Computed values

r2SCAN predicts that Mg8NiAl15O32 in No. 166 has a magnetic moment per atom of 0.05 μB per atom.
r2SCANh gives Mg3ZnS4 in P-43m a magnetic moment per atom of 0.00 μB per atom.
r2SCAN predicts that Ag6In in No. 148 has a magnetic moment per atom of 0.00 μB per atom.
r2SCAN+U gives Co5Fe3(PO4)6 in No. 2 a magnetic moment per atom of 0.00 μB per atom.
r2SCAN gives Sc3AlB in No. 221 a magnetic moment per atom of 0.00 μB per atom.
r2SCAN+U gives Mo13O33 in No. 1 (remark: the magnetic order is undecided) a magnetic moment per atom of 0.00 μB per atom.
vdW-DF-cx predicts that 1T-NiTe2 in P-3m1 has a magnetic moment per atom of 0.00 μB per atom.
r2SCAN gives HfAs2 in No. 129 a magnetic moment per atom of 0.00 μB per atom.
r2SCAN+rVV10 gives Nb2InB in P63/mmc a magnetic moment per atom of 0.00 μB per atom.
r2SCAN gives Zr2TiO6 in No. 136 a magnetic moment per atom of 0.00 μB per atom.
r2SCAN predicts that RbNbOI4 in No. 5 has a magnetic moment per atom of 0.00 μB per atom.
r2SCAN predicts that MgNiAl4 in No. 63 has a magnetic moment per atom of 0.00 μB per atom.
r2SCAN gives CaSnGeO5 in No. 2 a magnetic moment per atom of 0.00 μB per atom.
r2SCAN+rVV10 predicts that Mg2GaCr3S8 in No. 166 has a magnetic moment per atom of 0.00 μB per atom.
r2SCANh predicts that Ba7CaSn12O32 in Cm has a magnetic moment per atom of 0.00 μB per atom.
r2SCAN gives Zr2PdAl2 in No. 127 a magnetic moment per atom of 0.00 μB per atom.
r2SCAN predicts that TmAlO3 in No. 62 (remark: 4f moments left out) has a magnetic moment per atom of 0.00 μB per atom.
HSE06 gives Cu2MgGeSe4 in No. 121 a magnetic moment per atom of 0.00 μB per atom.
PBEsol gives CrNi27Si26 in No. 221 (remark: the magnetic order is undecided) a magnetic moment per atom of 0.04 μB per atom.
r2SCAN+rVV10 predicts that Sc2MgO in R-3m has a magnetic moment per atom of 0.00 μB per atom.
r2SCAN gives PrPdCd in No. 189 (remark: 4f moments left out) a magnetic moment per atom of 0.00 μB per atom.
r2SCAN0 gives forsterite (Mg2SiO4) in Pnma a magnetic moment per atom of 0.00 μB per atom.
r2SCAN gives Fe4Ni in Fmmm a magnetic moment per atom of 2.29 μB per atom. In experiments on Fe0.8Ni0.2 (alloy), the saturation moment per atom is 2.22 μB.
r2SCAN+rVV10 gives Nb5Pd2 in No. 139 a magnetic moment per atom of 0.00 μB per atom.